First-principles data

crystal & space group & functional & result \\
\hline
Ti$_4$V$_3$Mo$_4$ & C2/m & r2SCAN meta-GGA & bulk modulus B 158 GPa \\
RbGaGeSe$_3$ & Cmcm & r2SCAN+rVV10 & Ga–Se nearest-neighbor distance 2.36 Å; Ge–Se nearest-neighbor distance 2.79 Å; Rb–Se nearest-neighbor distance 3.46 Å \\